Calculated properties

crystal, symmetry, system, functional, remark, surface energy γ [J/m^2]
PdAu3Cu2In3, P-62m, "(10-10) surface, 13.2 Å film", r2SCAN+SOC, doubtful: it includes the strain energy of another functional's geometry, 1.02
(112̄0)-oriented LiSrP surface, P6₃/mmc, 6.5 Å thick layer, DFT-HSE06, -, 0.98
(110)-oriented TiW₈ surface, I4/mmm, 13.4 Å thick layer, EAM (force field), -, 2.65
(100)-oriented NaBaAgSnSe₄ surface, I4̄, 11.1 Å thick layer, PBEsol+D3(BJ)+SOC, -, 0.51
(100)-oriented Rh₃Cu₇ surface, C2/m, 12.9 Å thick layer, DFT-r2SCAN, -, 2.25
(001)-oriented Cu₄MnSe₄ surface, I4̄2m, 22.2 Å thick layer, optPBE-vdW, doubtful: it includes the strain energy of another functional's geometry, 0.61
(110)-oriented In₂BiTe surface, Cmcm, 9.1 Å thick layer, DFT-PBEsol, -, 0.27
(112̄0)-oriented AgCu surface, R3̄m, 6.9 Å thick layer, EAM (force field), -, 1.12
InGa4As4Sb, Imm2, "(100) surface, 8.3 Å film", DFT-HSE06, -, 0.57
(100)-oriented Hf₅TiN₅ surface, C2/m, 4.7 Å thick layer, DFT-PBEsol, -, 3.28
(112̄0)-oriented ordered Mg₀.₅Hg₀.₂₅Zn₀.₂₅S surface, P3m1, 4.0 Å thick layer, PET-MAD-S 1.6+D3(BJ) (machine-learned potential), -, 0.43
(112̄0)-oriented LuScO₂ surface, R3̄m, 5.2 Å thick layer, PET-OMat-S (machine-learned potential), -, 1.06
NiFe, P4/nmm, "(100) surface, 4.9 Å film", CHGNet 0.3.0 (machine-learned potential), -, 1.85
(010)-oriented Au₂SnBi₂ surface, P2₁/m, 4.3 Å thick layer, SevenNet-l3i5 (machine-learned potential), -, 0.18
(100)-oriented AgSn₅Sb₄ surface, I4/mmm, 12.0 Å thick layer, r2SCAN+D3(BJ)-ATM, -, 0.38
(112̄0)-oriented Sc₄RhInGa₂ surface, R3̄m, 9.5 Å thick layer, r2SCAN+rVV10+SOC, doubtful: it includes the strain energy of another functional's geometry, 1.32
(110)-oriented Nb₂MnPd surface, P4/mmm, 6.1 Å thick layer, PET-OMat-S (machine-learned potential), -, 1.92
(101)-oriented CaScAu₄ surface, P4/mmm, 13.3 Å thick layer, SevenNet-l3i5 (machine-learned potential), -, 0.85
lithium cyanamide (Li₂CN₂), I4/mmm, "(100) surface, 5.5 Å thick layer", DFT (LDA), doubtful: it includes the strain energy of another functional's geometry, 0.47
(110)-oriented CaLa₂Pd surface, Pnma, 9.0 Å thick layer, PET-OMAD-S (machine-learned potential), -, 0.86
(100)-oriented Ca₃Mg₂Al₇ surface, C2/m, 4.6 Å thick layer, DFT-PBEsol, -, 0.93
(101̄0)-oriented LaIr₂PdAl₄ surface, R3̄m, 4.9 Å thick layer, HISS, doubtful: it includes the strain energy of another functional's geometry, 1.54
(112̄0)-oriented SrPtAl₂ surface, R3̄m, 10.8 Å thick layer, MACE-MPA-0 (machine-learned potential), -, 0.99
AuAg2, Immm, "(100) surface, 10.0 Å film", SevenNet-0 (machine-learned potential), -, 0.84
La2AlSi, Amm2, "(010) surface, 9.0 Å film", DFT-HSE06, doubtful: it includes the strain energy of another functional's geometry, 1.16
(110)-oriented Rb₃RhH₆ surface, Fm3̄m, 9.1 Å thick layer, r2SCAN+rVV10, doubtful: it includes the strain energy of another functional's geometry, 0.49
(010)-oriented SrMg₅In₆ surface, Cmmm, 7.1 Å thick layer, DFT-HSE06, doubtful: it includes the strain energy of another functional's geometry, 0.70
(010)-oriented KAuCdS₂ surface, P2/c, 5.3 Å thick layer, SCAN+rVV10, doubtful: it includes the strain energy of another functional's geometry, 0.61
BaHOCl, Pnma, "(010) surface, 7.1 Å film", DFT-r2SCAN, -, 0.32
(110)-oriented CaHf₄Zn₅ surface, P4/mmm, 4.7 Å thick layer, HSEsol, doubtful: it includes the strain energy of another functional's geometry, 1.69
stannite Cu2HgGeTe4, I-42m, "(100) surface, 6.1 Å film", DFT (LDA), doubtful: it includes the strain energy of another functional's geometry, 0.60
(101̄1)-oriented Ta₇Rh₆ surface, R3̄m, 8.8 Å thick layer, DFT-HSE06, doubtful: it includes the strain energy of another functional's geometry, 2.86